Calculated properties

Compound & Space group & Case & Theory & Remark & Result \\
\hline
bridgmanite (MgSiO3) & Pnma & Mo substituting for Mg, 1 in 8 & r2SCAN & doubtful: the cell isn't fully relaxed & net magnetic moment of the simulation cell (spin only) 2 Bohr magnetons; largest on-site spin moment 1.296 Bohr magnetons \\
IrAlO4 & Cmmm & - & OFR2 & - & near-Fermi-level density of states (DOS, window half-width ≈ 0.4 eV) 0.457 states/eV per atom \\
cobalt arsenide sulfide & P2₁3 & - & r2SCAN & - & absorption edge at α = 10 μm⁻¹ 1.641 eV; power reflection coefficient at 589 nm 52.90 %; 589 nm refractive index 5.232; extinction coefficient k at 589 nm 2.365; 193 nm refractive index 1.383; extinction coefficient k at 193 nm 2.224 \\
MgPt5Ga & P4/mmm & - & N12 & - & near-Fermi-level density of states (DOS, window half-width ≈ 0.4 eV) 0.760 states/eV per atom \\
Hf₂Rh₃Y & P4/mmm & - & HSE06 & - & near-Fermi-level density of states (DOS, window half-width ≈ 0.4 eV) 0.520 states/eV per atom \\
rocksalt stannous telluride & Fm3̄m & Ta substitutional on Sn, 1 in 16 & r2SCAN & - & unit-cell edge length a 6.332 Å; mean dopant–neighbour distance over the 6 closest atoms 2.939 Å; per-atom volume change ΔV/V0 -1.817 % \\
Pd3CuIn2 & P4/mmm & (101) surface, 9.2 Å film & HSE06 & - & near-Fermi-level density of states (DOS, window half-width ≈ 0.2 eV) 0.335 states/eV per atom \\
Cd7HgS4Se4 & P1 & neutral Se vacancy (site 2 of 4), 32-atom cell, from the pure elements & r²SCAN+rVV10 & doubtful: it includes the strain energy of another functional's geometry & formation energy 3.02 eV \\